First-principles data

Crystal & System & Theory & Result \\
\hline
transition state of the gas-phase protolysis Ru(C2H5)Cp(CO)2 + CH3OH → Ru(CH3O)Cp(CO)2 + C2H6 & step 1 of 2 on the singlet surface & ωB97X-D3(BJ) & Ru-C internuclear distance for the bond broken in going from reactants to products 2.28 Å; Ru-C MBO (bond broken on reaction) 0.62; H-O internuclear distance for the bond broken in going from reactants to products 1.21 Å; H-O MBO (bond broken on reaction) 0.45; Ru–O distance (bond formed in the reaction) 2.79 Å; Ru-O Mayer bond order (bond formed by the reaction) 0.00 \\
the gas-phase ligand exchange Ru(CH3)Cp(CO)2 + AlCl3 → RuCpCl(CO)2 + Al(CH3)Cl2 & - & ωB97X-D3(BJ) & Ru–C bond distance (reacting bond, first reactant) 2.12 Å; Mayer bond order of the reacting Ru-C bond in the first reactant 0.94; Hirshfeld charge of Ru in the first reactant 0.33 e; bond distance d(Al–Cl) (reactant 2, reacting bond) 2.07 Å; Al–Cl Mayer bond order in the second reactant (reacting bond) 1.27; charge on the aluminum centre in the second reactant by Hirshfeld partitioning 0.54 e \\
reactant complex of the gas-phase reaction Ru(C2H5)Cp(CO)2 + Si(OH)3(Si(OH)3) → Ru(Si(OH)3)Cp(CO)2 + Si(OH)3(CH2CH3) & singlet; second reactant: a molecular model of an oxygen vacancy, which is an Si-Si bond; surface modeled: silica & ωB97X-D3(BJ) & Ru-C internuclear distance for the bond broken in going from reactants to products 2.13 Å; Ru-C MBO (bond broken on reaction) 0.91; internuclear distance R(Si-Si) of the bond that undergoes scission 2.33 Å; Mayer bond order of the silicon–silicon bond that breaks during the reaction 0.87; Ru–Si distance (bond formed in the reaction) 4.74 Å; Ru-Si Mayer bond order (bond formed by the reaction) 0.00 \\
reactant complex of the gas-phase ligand exchange Ru(CH3)Cp(CO)2 + AlCl3 → Ru(CH3)Cl(CO)2 + AlCpCl2 & S = 0 & ωB97X-D3(BJ) & Ru-C internuclear distance for the bond broken in going from reactants to products 2.24 Å; Ru-C MBO (bond broken on reaction) 1.88; Al-Cl internuclear distance for the bond broken in going from reactants to products 2.11 Å; Al-Cl MBO (bond broken on reaction) 1.14; Ru–Cl distance (bond formed in the reaction) 4.38 Å; Ru-Cl Mayer bond order (bond formed by the reaction) 0.00 \\